Simulation summary

compound, symmetry, method, remark, energy of mixing from YMoN3 and BiMoN3 in the C2/c structure [meV/atom]
Bi1 Mo2 N6 Y1, "C2/c, monoclinic", HSE06, doubtful: it includes the strain energy of another functional's geometry, -8.835